First-principles data

At the DFT-r2SCAN level, Zr0.39Ti0.32La0.29O1.86 glass (remark: a learned potential made the glass) shows an ε(0) of 25.3.